Q: What does transition-state theory on rev-vdW-DF2//r²SCAN+rVV10 (no better than guessing on published processes) give for the initial uptake of MoOCl4 after the inhibitor 3-hexyne (100 Pa; a layer with a one-molecule gap in each cell wherever it stays) on bare molybdenum(110) versus amorphous SiO2, OH coverage 4.1 nm⁻² (precursor pressure of 10 Pa) (remark: this method missed its lab check on sticking probabilities; first steps on ideal surfaces, not a film's selectivity; one patch of a glass that a learned potential made; the slab has a lower form; this approach missed its lab check on selectivity; uptake on Mo(110) may be too high)?
A: The base-10 logarithm of the uptake rate on Mo(110) relative to SiO2 at 250 °C is 2.3, the base-10 logarithm of the uptake rate on Mo(110) relative to SiO2 at 400 °C is 2.9 and the base-10 logarithm of the uptake rate on Mo(110) relative to SiO2 at 550 °C is 3.2.